Calculated properties

HNMe2 adsorbed on zinc-blende ZnS(110), with one H2S for each top Zn, a third of them split into SH and H, molecularly adsorbed at 0.82 per nm² by r2SCAN+rVV10 (remark: the surface is metastable, as it has a lower form; at best metastable, as a reacted form is lower in r2SCAN+rVV10) -> N-H(ads)···S hydrogen bond length (shortest, H···S) 2.62 Å
acetic acid adsorbed on β-Si3N4(10-10) with 4.5 NH2 and 4.5 NH per nm², molecularly adsorbed at 0.76 per nm² by r2SCAN+rVV10 -> O-H(ads)···N hydrogen bond length (shortest, H···N) 1.51 Å, largest change in O-H bond length on adsorption 0.109 Å, largest change in C-O bond length on adsorption -0.041 Å, largest change in C-H bond length on adsorption -0.004 Å
HBr adsorbed on α-quartz SiO₂(10-10) with 7.6 vicinal silanol groups per square nanometre, molecularly adsorbed at 0.76 per nm² by r2SCAN+rVV10 -> Br-H(ads)···O hydrogen bond length (shortest, H···O) 1.63 Å, largest change in Br-H bond length on adsorption 0.062 Å